DFT results

Within DFT-PBEsol, gallium antimonate [F-43m] is found to have an arithmetic mean of the Voigt and Reuss shear moduli of 19.34 GPa, a modulus of elasticity (Hill average) of 54.08 GPa, a stiffness matrix element C11 of 101.2 GPa, a stiffness matrix element C12 of 82.48 GPa and a stiffness matrix element C44 of 31.26 GPa.